Computed values

AlCoHgRh (F-43m, cubic) was studied in MACE-MPA-0 (machine-learned potential), where its formation energy equals -0.1 eV atom⁻¹.